When Ga4TeSe2S (space group P2/m) is calculated with PBE+D3(BJ), the V/N is 25.3 Å³ per atom.